DFT results

Calculations on a pair made of a substitutional gold atom and a substitutional tellurium atom in silicon (Si) (charge -1, atom: Au with 3 Si at 2.34 Å and 1 Te at 2.71 Å, part of the defect) with r²SCAN ΔSCF (remark: such values missed their lab check, which had only other elements; the reference defect: the ground state's spin is unsure; one k-point can split like atoms by about 0.3 eV; the frozen core may make Au's shifts too large; less sure, as charge may have moved towards the hole) yield an Au 4f core-level shift with respect to Au_Si in the -1 charge state of -0.80 eV and an Au 4f XPS shift due to final-state effects (referenced to gold substituting for silicon in the -1 charge state) of 0.12 eV.